Calculated properties

Ca3RuCu2 in Cmcm, orthorhombic by r2SCAN => ρ 4.05 g/cc, energy relative to competing phases 35 meV per atom, energy of cohesion 3.43 eV/atom, density of states at the Fermi level 0.44 per eV per atom
SrSn2 in R-3m, rhombohedral by PBEsol => ρ 5.50 g/cc, energy relative to competing phases 22 meV per atom, density of states at the Fermi level 0.11 per eV per atom
Y2Si in Amm2 by r2SCAN => ρ 4.33 g/cc, energy relative to competing phases 69 meV per atom, energy of cohesion 4.93 eV/atom, density of states at the Fermi level 0.50 per eV per atom
MgCo2Si4O10F2 in P-1, triclinic by r2SCAN+U+rVV10 => ρ 3.36 g/cc, energy relative to competing phases 7 meV per atom
LiY2CoC2 in P42/mnm, tetragonal by r2SCAN => ρ 4.62 g/cc, energy relative to competing phases 100 meV per atom, energy of cohesion 5.20 eV/atom, density of states at the Fermi level 0.17 per eV per atom
InSn2Bi in Pmmn, orthorhombic by r2SCAN+rVV10 => ρ 6.37 g/cc, energy relative to competing phases 42 meV per atom, energy of cohesion 3.01 eV/atom, density of states at the Fermi level 0.07 per eV per atom
TaFe2Rh in P3m1, trigonal by r2SCAN => ρ 11.70 g/cc, energy relative to competing phases 162 meV per atom, energy of cohesion 5.79 eV/atom, density of states at the Fermi level 0.76 per eV per atom
In2AsN in I4/mcm by r2SCAN+rVV10 => ρ 6.72 g/cc, energy relative to competing phases 281 meV per atom, energy of cohesion 3.26 eV/atom, density of states at the Fermi level 0.23 per eV per atom
CoPd5Ge3 in Pmm2, orthorhombic by r2SCAN => ρ 10.15 g/cc, energy relative to competing phases 42 meV per atom, energy of cohesion 4.50 eV/atom, density of states at the Fermi level 0.21 per eV per atom
Fe2SBr2 in P-1, triclinic by r2SCAN+rVV10 => ρ 4.51 g/cc, energy relative to competing phases 11 meV per atom, energy of cohesion 3.80 eV/atom
Li2BeGeO4 in I-4 by r2SCAN+rVV10 => ρ 3.59 g/cc, energy relative to competing phases 17 meV per atom, energy of cohesion 5.21 eV/atom
In4Si in P2/m, monoclinic by r2SCAN => ρ 6.37 g/cc, energy of cohesion 2.82 eV/atom, density of states at the Fermi level 0.35 per eV per atom